First-principles data

SrMgPdZn [R3m] by r2SCAN meta-GGA → electronic density of states near the Fermi level (within about 0.4 eV) 0.474 states/eV per atom
Pd2InGa [P63/mmc], Sn substituting for In, 1 in 8 by optB88-vdW → electronic density of states near the Fermi level (within about 0.4 eV) 0.279 states/eV per atom
MgTaRh₂ [P4/mmm] by PBEsol+SOC → compression modulus 131 GPa
TaMo₄CN₄ [P3m1], P at the C position (P_C), sublattice concentration 1/4 by r2SCAN meta-GGA → lattice constant a 2.913 Å, unit-cell edge length c 14.26 Å, mean dopant–neighbour distance over the 6 closest atoms 2.300 Å, volume change per atom 2.111 %
NbS [P3m1] by MS1 → electronic density of states near the Fermi level (within about 0.4 eV) 0.589 states/eV per atom
Ni₈PtSi₃ [P1̄], middle pair by PET-OMAD-S (machine-learned potential) (remark: doubtful: the cells may differ in a second way, such as a distortion that only some of them made, so their differences needn't come from the stated change) → E_int of the pair (< 0 for attraction) -0.158 eV
(112̄0)-oriented ordered Ga₀.₇₅Al₀.₂₅P₀.₅Sb₀.₅ surface [R3m], 10.2 Å slab by DFT-LDA (remark: doubtful: it includes the strain energy of another functional's geometry) → E_surf 0.65 J m⁻²
W2Al3Ge [Amm2] by r2SCAN meta-GGA → volume 15.1 Å3/atom
MoCuAl₄ [I4/mmm] by AM05 → electronic density of states near the Fermi level (within about 0.4 eV) 0.181 states/eV per atom
Hf2TiGe2 [P4/mbm], neutral N interstitial, 30-atom cell by optB88-vdW → electronic density of states near the Fermi level (within about 0.4 eV) 0.642 states/eV per atom
(101̄0)-oriented Sc₆MoAs₂ surface [P6̄2m], 6.3 Å slab by WC (remark: doubtful: it includes the strain energy of another functional's geometry) → E_surf 1.20 J m⁻²
ordered Ga₀.₂Al₀.₈P₀.₂As₀.₈ [Cm] by HISS → calculated energy gap 2.38 eV
Ca₂Ga₂O₅ [Ima2], Co at the Ga position (Co_Ga) (4-fold site), doped with 25% cobalt by TASK (remark: doubtful) → calculated widest gap in the density of states around E_F 1.442 eV
CsK2Br3 [P-3m1], neutral Cs vacancy, 24-atom cell by MVS → net spin magnetic moment per cell 1.003 μB, largest on-site spin moment 0.084 μB
(001)-oriented CsHg₂GaSe₄ surface [I222], 9.1 Å slab by HSE06 hybrid DFT → electron affinity χ 3.43 eV
HfNbN₂ [Pbcm], neutral Hf on the Nb site (Hf_Nb), 32-atom cell, chemical potentials of the pure elements by DFT (PBEsol) → E_f -1.00 eV
Ba₂La₂CoTe₂O₁₂ [R3̄], neutral missing O atom (v_O) (next to 1 Co and 1 Te), 38-atom host supercell by r2SCAN+rVV10 → net spin magnetic moment per cell 6 μB, largest on-site spin moment 2.627 μB
ordered Hf₀.₅Zr₀.₅S₂ [C2/c], two-dimensional (2D) nanosheet, 1-layer-thick film by HSE06+D3 → calculated energy gap 2.03 eV
(100)-oriented CoNi₃Cu₂ surface [Pmn2₁], 7.4 Å slab by DFT (PBEsol) → electronic density of states near the Fermi level (within about 0.2 eV) 1.204 states/eV per atom, DOS spin polarization near E_F -69.22 %, largest on-site spin moment 1.935 μB
Rb2PdO2 [Cmc21] by GW (G₀W₀@HSE06) → calculated widest gap in the density of states around E_F 3.824 eV, calculated gap between the highest occupied and lowest unoccupied levels 3.824 eV
Ta₂Nb₂TiC₅ [R3m] by r2SCAN+SOC → electronic density of states near the Fermi level (within about 0.4 eV) 0.317 states/eV per atom
FrAsTeO6 [P312], neutral O vacancy, 27-atom cell, from the pure elements by SCAN+rVV10 (remark: doubtful: it includes the strain energy of another functional's geometry) → E_f 2.44 eV
MnZnGa4O8 [F-43m] by DFT (PBEsol) → magnetization M 0.36 μ_B/atom
Ca₃Co₂O₆ [R3̄c], Mg at the Co position (Mg_Co) (site 1 of 2), sublattice concentration 1/8 by r2SCAN meta-GGA → lattice constant a 9.048 Å, unit-cell edge length c 10.36 Å, mean dopant–neighbour distance over the 6 closest atoms 2.106 Å, volume change per atom 0.076 %